With HSE06 hybrid DFT, we obtain for neutral Pt(Y) in Au2PtY [I-4m2, No. 119] (36-atom supercell) a density of states within about 0.4 eV of the Fermi energy of 0.302 states/eV per atom. With DFT-LDA, we obtain for neutral V(O) (site 2 of 3) in Bi2AgIrO8 [P2/m, No. 10] (24-atom supercell) a density of states within about 0.4 eV of the Fermi energy of 0.492 states/eV per atom. Calculations on W6TaNb2 [C2/m, No. 12] with DFT (PBEsol) yield a density of states within about 0.4 eV of the Fermi energy of 0.454 states/eV per atom. Calculations on Pb(Ge) (site 3 of 3) in ordered SrSi0.25Ge0.75 [Pmm2, No. 25] (1 out of 12) with HSE06 hybrid DFT yield a density of states within about 0.4 eV of the Fermi energy of 0.304 states/eV per atom.